Crystal; Space group; Case; Theory; Relative volume change [%]
YInSc2O6; R32; at 8 GPa; DFT (PBEsol); -4.617
SnGeCS; R3m; at 4 GPa; DFT (PBEsol); -5.211
AlBNAs; R3m; at 1 GPa; r²SCAN+rVV10; -1.226
PbGe2C; P3m1; at 1 GPa; rev-vdW-DF2; -1.450